## Ti5Pb3 (P63/mcm), on the lattice of Ti5Sn3
SOGGA results
density of states N(E) averaged over approximately E_F ± 0.4 eV: 0.975 states/eV per atom

## monoclinic ordered Hf0.25Zr0.75N (C2/m, no. 12), -1.5% [100] uniaxial strain
DFT-r2SCAN results
atomic volume: 11.9 Å^3/atom

## orthorhombic Mo6Ta5W (Immm, no. 71)
rev-vdW-DF2 results
calculated E_g: 0.00 eV

## hexagonal ordered Si0.5Ge0.5 (P-6m2, no. 187), ε_biax = -0.75% in the (10-10) plane
DFT-PBEsol results
remark: doubtful: the gap is so narrow that the bands may be inverted
hole effective mass m_h* harmonically averaged over directions: 0.181 m₀

## triclinic AsCdCuGe2P3 (P1, no. 1)
DFT-HSE06 results
density of states N(E) averaged over approximately E_F ± 0.2 eV: 0.408 states/eV per atom

## K3AsS4 (I-43m)
v2-sregTM results
calculated E_g: 2.37 eV

## tetragonal MnNbSb (P4/nmm, no. 129)
DFT-PBEsol results
density of states N(E) averaged over approximately E_F ± 0.2 eV: 0.834 states/eV per atom

## hexagonal Bi2CaIn2 (P63/mmc, no. 194)
DFT-PBEsol results
polycrystalline shear modulus in the Voigt-Reuss-Hill approximation: 17.49 GPa
Hill-averaged Young's modulus: 45.14 GPa
elastic constant C11: 61.60 GPa
elastic constant C12: 24.52 GPa
elastic constant C13: 24.16 GPa
elastic constant C33: 55.05 GPa